formula & symmetry & case & functional & remark & result \\
\hline
RaNiCl6 & R-3m & - & BEEF-vdW & - & volume 27 Å³ per atom \\
Mn2P2O7 & P2_1/c & - & r2SCAN0 & - & largest spin moment on one atom 4.646 μB \\
C7H7NO2Se4 & P21/c & - & rMS-RPBEl & doubtful & mean electron effective mass 3.51 electron masses \\
AgAuZnSiSe4 & I-4 & - & evGW0@r2SCAN & - & calculated smallest direct gap 0.978 eV \\
vanadium tungsten nitride V2WN3 & P3 & +2% biaxial strain in (0001), no Poisson relaxation & CHGNet 0.3.0 (machine-learned potential) & - & energy relative to the unstrained cell 10.97 meV/atom; mean in-plane stress, positive in tension 7.881 GPa \\
Sn2Si4C3Ge3 & Pmm2 & ε_biax = -2% in the (010) plane & DFT (PBEsol) & - & volume 17 Å³ per atom \\
Pb3Cd2Se5 & R-3m & - & hybrid DFT (HSE06) & - & calculated band gap 0.9 eV \\
intermetallic Zr6MoCu & Pmmm & - & DFT (PBEsol) & - & elastic Debye temperature 298.1 K \\
Ba2Sr2TiGeS8 & Pm & on the lattice of Ba2Sr2PbGeS8 & MS1 & - & calculated smallest direct gap 2.685 eV \\
palmierite-type Sr3V2O8 & - & - & DFT (PBEsol) & doubtful & hole mass (harmonic mean over directions) 2.026 m_e \\
Co2Cu4Al & C2/m & -3% biaxial strain in the (001) plane & DFT (r2SCAN) & - & net magnetic moment 0.4 μB per atom \\
magnesium lead tin telluride MgPb2Sn2Te5 & R3m & - & DFT (r2SCAN) & - & density 6.775 g/cm³; mean distance to the nearest neighbour 3.146 Å; lattice constant a 4.494 Å; lattice constant c 55.25 Å; mean distance from the Te site to its 6 nearest neighbours 3.184 Å \\